4H-SiC in P63mc, N on C's site next to interstitial N, on the hexagonal site of C, net spin 1 μB at charge +1 and 0 μB at charge 0, in a metastable form at charge +1 by DD-r2SCAN => transition level above valence band (+1/0) 0.41 eV, transition level below conduction band (+1/0) 3.10 eV
alpha-alumina, $\mathrm{H_{i}}$–$\mathrm{Mg_{Al}}$ center, total magnetic moment 2 μB for q = +2 and 1 μB for q = +1 by hybrid DFT (HSE06) (remark: it has rearranged away from the named sites; one charge is never the lowest (negative U)) => transition level above valence band (+2/+1) 0.50 eV, transition level below conduction band (+2/+1) 7.61 eV
cubic yttrium oxide in #206, $\mathrm{Mn_{i}}$ defect by DD-RSH-CAM (remark: a lower state may be missing; less sure for a partly filled d or f shell; a charge may not be stable; the host's gap may be too wide; this method missed its lab check) => transition level above valence band (0/-1) 6.66 eV, transition level below conduction band (0/-1) 0.42 eV
ordered Hf$_{0.5}$Zr$_{0.5}$O$_2$ in #7, $\mathrm{N_{i}}$ defect, net spin moment: 1 μB for charge +2, 0 μB for charge +1, metastable defect configuration for charge +1 by hybrid DFT (HSE06) => transition level above valence band (+2/+1) 1.56 eV, transition level below conduction band (+2/+1) 4.06 eV
cubic dysprosium oxide, $\mathrm{Fe_{i}}$ defect by r2SCAN with HSE06 band edges (remark: a lower state may be missing; less sure for a partly filled d or f shell; a charge may not be stable; an unsure finite-size correction; the carriers may be the host's own; the host's gap may be too narrow) => transition level above valence band (+5/+4) 0.19 eV, transition level below conduction band (+5/+4) 5.26 eV
cubic lanthanum oxide in #206, $\mathrm{Al_{La}}$ defect, substitutional on Wyckoff letter d (multiplicity 24), surrounded by 6 oxygen atoms averaging 2.45 Å away by DD-RSH-CAM (remark: the carriers may be the host's own; r2SCAN misplaces the host's 4f levels; the host's gap may be too wide) => transition level above valence band (0/-1) 5.27 eV, transition level below conduction band (0/-1) 0.95 eV
wurtzite BeO in P63mc, W on Be's site by DD-RSH-CAM (remark: spin-orbit coupling matters here, and is left out; less sure for a partly filled d or f shell; the host's gap may be too wide) => transition level above valence band (+1/0) 7.15 eV, transition level below conduction band (+1/0) 4.51 eV, transition level above valence band (0/-1) 8.61 eV, transition level below conduction band (0/-1) 3.06 eV, transition level above valence band (-1/-2) 9.35 eV, transition level below conduction band (-1/-2) 2.31 eV
2H-molybdenum diselenide, $\mathrm{Li_{Mo}}$ defect by r2SCAN+rVV10 with HSE06 band edges => transition level above valence band (-1/-2) 0.87 eV, transition level below conduction band (-1/-2) 0.52 eV
aluminum atom replacing tungsten in a free-standing 2H-WS$_2$ monolayer by hybrid DFT (HSE06) (remark: a charge is only barely stable; such values missed their lab check) => transition level above valence band (-1/-2) 2.24 eV, transition level below conduction band (-1/-2) 0.12 eV, transition level relative to the vacuum level (-1/-2) -3.88 eV
ferroelectric lithium tantalate in #161, $\mathrm{Pt_{Ta}}$ defect by r2SCAN with HSE06 band edges (remark: spin-orbit coupling matters here, and is left out; less sure for a partly filled d or f shell; the host's gap is unsure) => transition level above valence band (0/-1) 1.81 eV, transition level below conduction band (0/-1) 3.63 eV, transition level above valence band (-1/-2) 4.20 eV, transition level below conduction band (-1/-2) 1.24 eV, transition level above valence band (-2/-3) 4.52 eV, transition level below conduction band (-2/-3) 0.92 eV
luzonite Ga$_{0.75}$Al$_{0.25}$As in #215, $\mathrm{Ru_{Ga}}$ defect, atomically ordered alloy by r2SCAN with HSE06 band edges (remark: less sure for a partly filled d or f shell) => transition level above valence band (+1/0) 0.79 eV, transition level below conduction band (+1/0) 0.88 eV, transition level above valence band (0/-1) 1.20 eV, transition level below conduction band (0/-1) 0.47 eV
monoclinic HfO2 in P21/c, Al on Hf's site next to interstitial Cu, in its lowest form at each charge by hybrid DFT (HSE06) (remark: not checked against measurements) => transition level above valence band (+2/+1) 0.91 eV, pressure coefficient of the transition level's height above the valence band (+2/+1) -5 meV/GPa, pressure coefficient of the transition level's depth below the conduction band (+2/+1) 6 meV/GPa
additional nickel atom in an amorphous Si-rich SiN:H matrix with 13 atomic percent hydrogen, cell average, taking the minimum-energy configuration from each cell by DFT (r2SCAN) (remark: not checked against measurements; the glass is a bond-switching model; charge or spin leaves the guest in some cells) => transition level above valence band (0/-1) 1.89 eV
monoclinic arsenic triselenide in #14, $\mathrm{I_{Se}}$ defect, 4e Wyckoff site, 2 As neighbours, mean distance 2.43 Å by r2SCAN+rVV10 with HSE06 band edges (remark: this method missed its lab check) => transition level above valence band (+1/0) 1.08 eV, transition level below conduction band (+1/0) 0.92 eV
wurtzite GaN in P63mc, Ca on Ga's site next to P on N's site, net spin 0 μB at charge +3 and 1 μB at charge +2, in a metastable form at charge +3 by hybrid DFT (HSE06) (remark: it has rearranged away from the named sites; one charge is never the lowest (negative U); the same atoms are lower as another defect) => transition level above valence band (+3/+2) 0.14 eV, transition level below conduction band (+3/+2) 3.07 eV
AlN (aluminum nitride), $\mathrm{S_{N}}$–$\mathrm{O_{N}}$ center, minimum-energy configuration at every charge state by DFT (r2SCAN) (remark: the pair may not be bound; its two charges lie on unlike sites or axes; not checked against measurements) => transition level above valence band (+2/0) 3.77 eV, pressure coefficient of the transition level's height above the valence band (+2/0) 16 meV/GPa, pressure coefficient of the transition level's depth below the conduction band (+2/0) 26 meV/GPa
sinoite (disilicon dinitride oxide), $\mathrm{K_{Si}}$ defect by DD-RSH-CAM (remark: the host's gap may be too wide) => transition level above valence band (+1/0) 2.27 eV, transition level below conduction band (+1/0) 5.85 eV, transition level above valence band (0/-1) 2.99 eV, transition level below conduction band (0/-1) 5.14 eV
c-boron arsenide, $\mathrm{Pd_{B}}$ defect by r2SCAN with HSE06 band edges (remark: less sure for a partly filled d or f shell) => transition level above valence band (+1/0) 0.63 eV, transition level below conduction band (+1/0) 1.20 eV, transition level above valence band (0/-1) 1.25 eV, transition level below conduction band (0/-1) 0.58 eV
interstitial Be impurity in hydrogenated silicon nitride dielectric (amorphous SiN:H, [H] = 20 at.%), cell average, taking the minimum-energy configuration from each cell by DD-PBE0 on r2SCAN geometries (remark: not checked against measurements; the glass is a bond-switching model; the guest binds to a flaw of the glass in some cells) => transition level above valence band (+2/0) 2.29 eV
α-quartz silica in #154, $\mathrm{Li_{i}}$–$\mathrm{S_{O}}$ center, total magnetic moment 0 μB for q = +1 and 1 μB for q = 0 by DFT (r2SCAN) (remark: one charge is never the lowest (negative U); the pair isn't bound at some charges; this method missed its lab check) => transition level above valence band (+1/0) 5.89 eV, transition level below conduction band (+1/0) 0.72 eV
CuAu-ordered GaAlAs2 in P-4m2, Re on Ga's site, an ordered alloy by G₀W₀@r2SCAN + r2SCAN relaxation energies (remark: spin-orbit coupling matters here, and is left out; less sure for a partly filled d or f shell; not converged with the cell's size; not checked against measurements) => transition level above valence band (+1/0) 0.71 eV
magnesium aluminate spinel in #227, $\mathrm{Sn_{Mg}}$ defect by hybrid DFT (HSE06) (remark: the host's gap may be too narrow) => transition level above valence band (+2/+1) 4.10 eV, transition level below conduction band (+2/+1) 3.08 eV, transition level above valence band (+1/0) 4.54 eV, transition level below conduction band (+1/0) 2.64 eV
trigonal lithium niobate, $\mathrm{Mo_{i}}$ defect by r2SCAN with HSE06 band edges (remark: a lower state may be missing; less sure for a partly filled d or f shell; the host's gap is unsure; the guest may have taken a host atom's site) => transition level above valence band (+3/+2) 3.86 eV, transition level below conduction band (+3/+2) 1.17 eV, transition level above valence band (+2/0) 3.91 eV, transition level below conduction band (+2/0) 1.12 eV
vacancy of Pt beside an adatom of H in free-standing monolayer 1T-PtSe2 by r2SCAN+rVV10+SOC (remark: an unsure charge correction; such values missed their lab check) => transition level above valence band (-1/-2) 1.93 eV, transition level below conduction band (-1/-2) -0.53 eV, transition level relative to the vacuum level (-1/-2) -3.82 eV